Calculated properties

r2SCAN meta-GGA gives Au$_{6}$Sn$_{5}$Sr$_{3}$ (Pmmn, No. 59) a states at the Fermi level of 0.36 per eV per atom.
r2SCAN+rVV10 gives Cs$_{2}$Ge$_{2}$Hg$_{3}$S$_{8}$ (P$\bar{1}$, No. 2) a gap slope with pressure of 51.9 meV/GPa, a calculated gap slope with log volume of -1.02 eV, a calculated least direct gap slope with log volume of -1.02 eV and a hydrostatic bulk modulus of 19.7 GPa.
r2SCAN shifted to the HSE06 gap gives Ca$_{2}$F$_{6}$Hg (Immm, No. 71) a refractive index at long wavelengths of 1.56, an electronic permittivity of 2.44, a refractive index at 589 nm of 1.58, a birefringence at long wavelengths of 0.002, a birefringence at 589 nm of 0.003 and a Abbe number of 60.
r2SCAN meta-GGA gives Tl4Ba3O9 (R3) a nearest neighbours (Tl–O) of 2.23 Å and a nearest neighbours (Ba–O) of 2.62 Å.